Simulation summary

With rev-vdW-DF2, we obtain for CH3C(CH2)CH3 adsorbed on Si-terminated hexagonal MoSi2(10-11) a d_min(C–Si), adsorbate C to surface Si of 1.91 Å and a d_max(C-C) within the adsorbate of 1.55 Å.

Calculations on thiophene adsorbed on bare NiSi(010), in the setting Pnma, whose b is the shortest axis (coverage 0.89 per nm², intact) with vdW-DF2 (remark: the thin slab distorts; the surface is metastable, as it has a lower form) yield a d_min(C_ads-Si_surf) of 1.96 Å.

With rev-vdW-DF2, we obtain for C adatom on Si-terminated PtSi(011) (b < a < c setting) a d_min(C–Si), adsorbate C to surface Si of 1.82 Å and a d_min(C–Pt), adsorbate C to surface Pt of 2.29 Å.

Calculations on CH₃CH₂CH adspecies on the Si termination of C54 TiSi₂(111) with rev-vdW-DF2 yield a d_min(C–Si), adsorbate C to surface Si of 1.89 Å, a d_min(C–Ti), adsorbate C to surface Ti of 2.41 Å, a d_min(H–Ti), adsorbate H to surface Ti of 2.02 Å, a largest C-H bond length inside the adsorbate of 1.14 Å and a d_max(C-C) within the adsorbate of 1.54 Å.

With rev-vdW-DF2, we obtain for cyclo[CCHCHCHCH] adsorbed on Co/Si-terminated CoSi2(110) a d_min(C–Si), adsorbate C to surface Si of 1.91 Å, a d_min(C–Co), adsorbate C to surface Co of 2.05 Å, a d_max(C-C) within the adsorbate of 1.51 Å and a largest C-H bond length inside the adsorbate of 1.10 Å.

Calculations on CH₃C(CH)C(CH₂)CH₃ adsorbed at the Ru/Si-terminated (110) face of CsCl-type RuSi with rev-vdW-DF2 yield a d_min(C–Si), adsorbate C to surface Si of 1.89 Å, a d_min(C–Ru), adsorbate C to surface Ru of 2.25 Å and a d_max(C-C) within the adsorbate of 1.52 Å.

Calculations on Ni(CH3N(CH3)CH2CHN(CH3)CH3)Cl2 adsorbed on Si-terminated NiSi2(111) with rev-vdW-DF2 (remark: some starts fell apart, so it may be short-lived) yield a d_min(C–Si), adsorbate C to surface Si of 2.03 Å, a d_min(Cl–Si), adsorbate Cl to surface Si of 2.25 Å, a largest Ni-N bond length inside the adsorbate of 2.15 Å, a largest C-N bond length inside the adsorbate of 1.50 Å, a r(C–C) within the adsorbate of 1.54 Å and a largest Ni-Cl bond length inside the adsorbate of 2.37 Å.

Calculations on CH₃CH₂CH₂ adsorbed on RhSi(011) (MnP type, b < a < c setting) with Si termination with rev-vdW-DF2 yield a d_min(C–Si), adsorbate C to surface Si of 1.91 Å and a d_max(C-C) within the adsorbate of 1.53 Å.